Calculations on monoclinic C₅Ti₆ (110) (space group C2/m) (13.1 Å film) with PBEsol yield a calculated band-gap energy of 0.00 eV.
Calculations on the (100) surface of Hf2CuGa2 (space group P4/mbm) (6.3 Å film) with r²SCAN yield a calculated band-gap energy of 0.00 eV.